{"formula": "Sr2BiTaO6", "sg": "P4/mmm, no. 123", "xc": "DFT (LDA)", "formation energy from the elements [eV atom⁻¹]": -2.65}
{"formula": "Pb2Ge2C", "sg": "Cm, no. 8", "xc": "DFT-PBE", "formation energy from the elements [eV atom⁻¹]": 0.58}
{"formula": "ordered ReSe0.5Te1.5", "sg": "Imm2, no. 44", "xc": "DFT-PBE", "remark": "doubtful: it includes the strain energy of another functional's geometry", "formation energy from the elements [eV atom⁻¹]": 0.16}
{"formula": "BiI", "sg": "F-43m", "xc": "r2SCAN+D3(BJ)", "remark": "doubtful: it includes the strain energy of another functional's geometry", "formation energy from the elements [eV atom⁻¹]": 0.53, "experiment": "BiI (C2/m): formation enthalpy = -13.33 kcal/mol (298 K)"}
{"formula": "PtMnFeO4", "sg": "Imma, no. 74", "xc": "PBE+U", "formation energy from the elements [eV atom⁻¹]": -1.47}
{"formula": "CrGa4", "sg": "Im-3m, no. 229", "xc": "DFT-PBE", "formation energy from the elements [eV atom⁻¹]": -0.16}
{"formula": "Ca2Sn2Se3Te3", "sg": "Cm, no. 8", "xc": "MACE-MPA-0 (machine-learned potential)", "remark": "doubtful: it relaxed to a cell whose proportions differ from the given one's by over 8%", "formation energy from the elements [eV atom⁻¹]": -0.79}
{"formula": "Li4YSbO6", "sg": "C2", "xc": "DFT (LDA)", "remark": "doubtful: it includes the strain energy of another functional's geometry", "formation energy from the elements [eV atom⁻¹]": -2.51}
{"formula": "LiScS2", "sg": "P3m1, no. 156", "xc": "DFT-PBE", "formation energy from the elements [eV atom⁻¹]": -1.55}
{"formula": "Cu2ZnHfS4", "sg": "I-4, no. 82", "xc": "DFT-PBEsol", "formation energy from the elements [eV atom⁻¹]": -0.80}
{"formula": "TiSn2S3Se3", "sg": "P3m1, no. 156", "xc": "DFT-PBEsol", "remark": "doubtful: it includes the strain energy of another functional's geometry", "formation energy from the elements [eV atom⁻¹]": -0.61}
{"formula": "GeBiSbTe4", "sg": "I-4m2, no. 119", "xc": "DFT-PBE", "remark": "doubtful: it includes the strain energy of another functional's geometry", "formation energy from the elements [eV atom⁻¹]": -0.02}